Calculated properties

PET-OMAD, anharmonic (SCPH), static frequency at 300 K (on a structure that the potential relaxed and DFT didn't) predicts that Cs2RbKO4 (P-6m2) (temperature: 300) has a static frequency of the lowest optical mode at Γ at 300 K by SCPH in a learned potential of 37 cm⁻¹. PET-OMAD, anharmonic (SCPH), static frequency at 300 K (on a structure that the potential relaxed and DFT didn't) predicts that Na3As (P63/mmc) (temperature: 300) has a static frequency of the lowest optical mode at Γ at 300 K by SCPH in a learned potential of 58 cm⁻¹. PET-OMAD, anharmonic (SCPH), static frequency at 300 K (on a structure that the potential relaxed and DFT didn't) predicts that rhombohedral Ba4 F1 I1 N2 (R3̄m, rhombohedral) (temperature: 300) has a static frequency of the lowest optical mode at Γ at 300 K by SCPH in a learned potential of 24 cm⁻¹. PET-MAD, anharmonic (SCPH), static frequency at 300 K, on a structure that the potential relaxed and DFT didn't predicts that trigonal Hf1 O8 W3 (P3m1, trigonal) (temperature: 300) has a static frequency of the lowest optical mode at Γ at 300 K by SCPH in a learned potential of 123 cm⁻¹. PET-MAD, anharmonic (SCPH), static frequency at 300 K, on a structure that the potential relaxed and DFT didn't predicts that cubic Ac1 Cs2 I1 O6 (Fm3̄m, cubic) (temperature: 300) has a static frequency of the lowest optical mode at Γ at 300 K by SCPH in a learned potential of 102 cm⁻¹. PET-MAD, anharmonic (SCPH), static frequency at 300 K, on a structure that the potential relaxed and DFT didn't gives tetragonal Al2 As4 Be1 Sn1 (I4̄, tetragonal) (temperature: 300) a static frequency of the lowest optical mode at Γ at 300 K by SCPH in a learned potential of 97 cm⁻¹. PET-OMAD, anharmonic (SCPH), static frequency at 300 K (on a structure that the potential relaxed and DFT didn't) predicts that orthorhombic Cs1 I1 (Cmcm, orthorhombic) (temperature: 300) has a static frequency of the lowest optical mode at Γ at 300 K by SCPH in a learned potential of 17 cm⁻¹. PET-OMAD, anharmonic (SCPH), static frequency at 300 K (on a structure that the potential relaxed and DFT didn't) gives trigonal Br2 Pb1 (P321, trigonal) (temperature: 300) a static frequency of the lowest optical mode at Γ at 300 K by SCPH in a learned potential of -10 cm⁻¹. PET-OMAD, anharmonic (SCPH), static frequency at 300 K (on a structure that the potential relaxed and DFT didn't) gives orthorhombic Bi2 Li1 Na5 (Pmm2, orthorhombic) (temperature: 300) a static frequency of the lowest optical mode at Γ at 300 K by SCPH in a learned potential of 48 cm⁻¹. PET-OMAD, anharmonic (SCPH), static frequency at 300 K (on a structure that the potential relaxed and DFT didn't) gives LiBaI3 (Cmcm) (temperature: 300) a static frequency of the lowest optical mode at Γ at 300 K by SCPH in a learned potential of 37 cm⁻¹. PET-MAD, anharmonic (SCPH), static frequency at 300 K, on a structure that the potential relaxed and DFT didn't predicts that chalcopyrite BeSnAs2 (I-42d) (temperature: 300) has a static frequency of the lowest optical mode at Γ at 300 K by SCPH in a learned potential of 87 cm⁻¹. PET-OMAD, anharmonic (SCPH), static frequency at 300 K, on a structure that the potential relaxed and DFT didn't gives tetragonal Rb1 Sc1 Si1 (P4/nmm, tetragonal) (temperature: 300) a static frequency of the lowest optical mode at Γ at 300 K by SCPH in a learned potential of 63 cm⁻¹. PET-OMAD, anharmonic (SCPH), static frequency at 300 K (on a structure that the potential relaxed and DFT didn't) gives tetragonal Ag1 Cl2 Cs1 (I4̄m2, tetragonal) (temperature: 300) a static frequency of the lowest optical mode at Γ at 300 K by SCPH in a learned potential of 42 cm⁻¹. PET-MAD, anharmonic (SCPH), static frequency at 300 K, on a structure that the potential relaxed and DFT didn't gives perovskite SrPdH₃ (temperature: 300) a static frequency of the lowest optical mode at Γ at 300 K by SCPH in a learned potential of 122 cm⁻¹.